Within DFT-PBE, wurtzite silicon carbide (biaxial ε_∥ = -0.75%, (0001) plane) is found to have a strain normal to the (0001) plane of 0.139 %. Within DFT-PBEsol, ordered Sn0.625Si0.375 in P3m1 (biaxial ε_∥ = +1.5%, (0001) plane) is found to have a strain normal to the (0001) plane of -0.806 %. Within DFT-PBEsol, CdZnS2 in P3m1 (+1% biaxial strain in the (0001) plane) is found to have a strain normal to the (0001) plane of -0.734 %. Al1 C2 Cr4 Ga1 in P-6m2 (biaxial ε_∥ = +0.5%, (0001) plane) was studied in DFT-PBE, where its strain normal to the (0001) plane equals -0.334 %. Within DFT-PBE, ordered Hf0.4Ti0.6C in R-3m (biaxial ε_∥ = -1%, (0001) plane) is found to have a strain normal to the (0001) plane of 0.560 %. Within DFT-PBEsol, Al1 As1 Ga2 Sb2 in P3m1 (biaxial ε_∥ = +0.5%, (0001) plane) is found to have a strain normal to the (0001) plane of -0.259 %. Within PBE+D3(BJ), Ga1 In1 Se1 Te1 in R3m (biaxial ε_∥ = -1.5%, (0001) plane) is found to have a strain normal to the (0001) plane of 1.062 %. Within DFT-PBE, Li2IrOsO6 in R-3 (-2% biaxial strain in the (0001) plane) is found to have a strain normal to the (0001) plane of 2.132 %. Within r2SCAN+rVV10, C3 Ge2 in R3m (biaxial ε_∥ = -0.75%, (0001) plane) is found to have a strain normal to the (0001) plane of -0.031 %. Within DFT-PBEsol, YSc2In2N5 in R3m (+1% biaxial strain in the (0001) plane) is found to have a strain normal to the (0001) plane of -0.567 %. ordered Ge0.4Si0.6C in P3m1 (biaxial ε_∥ = -3%, (0001) plane) was studied in DFT-PBE, where its strain normal to the (0001) plane equals 0.677 %. Within DFT-PBE, Li2 O6 Os1 Pt1 in R-3 (biaxial ε_∥ = -3%, (0001) plane) is found to have a strain normal to the (0001) plane of 2.947 %. Al5 Ir1 in R-3c (biaxial ε_∥ = -1.6%, (0001) plane) was studied in DFT-PBEsol, where its strain normal to the (0001) plane equals 1.667 %. Within DFT (LDA), Ba3 O9 Sr1 Ta2 in P-3m1 (biaxial ε_∥ = -1.5%, (0001) plane) is found to have a strain normal to the (0001) plane of 2.238 %. Within DFT-PBEsol, Fe1 Li2 P2 S6 in P312 (biaxial ε_∥ = +1.5%, (0001) plane) is found to have a strain normal to the (0001) plane of -0.822 %. Within DFT-PBE, HfTi2V2N5 in R3m (+1.6% biaxial strain in the (0001) plane) is found to have a strain normal to the (0001) plane of -1.535 %.